Calculated properties

| formula | space group | system | functional | remark | result |
|---|---|---|---|---|---|
| Nowotny–Juza lithium zinc arsenide | - | external pressure of 3 GPa | PBEsol | without LO-TO splitting | highest phonon wavenumber at q = 0 (without LO–TO splitting) 354 1/cm |
| orthorhombic HfTaPt4 | Cmmm | - | PBEsol | - | volume 16.4 Å3/atom |
| WPt8 | I4/mmm | - | PBEsol | - | bulk modulus B 295 GPa |
| orthorhombic Sc3GaO | Pmmm | - | r²SCAN | - | calculated band-gap energy 0.00 eV |